First-principles data

crystal, symmetry, case, method, result
2H-GaAs, -, "gap: HSE06, wavelength: 589, thickness: 500", r2SCAN meta-GGA, theoretical Kane energy at the minimum direct band gap 11.00 eV
K2MnCrF6, I4/mmm, -, r2SCAN meta-GGA, total magnetic moment per atom 0.4 Bohr magnetons per atom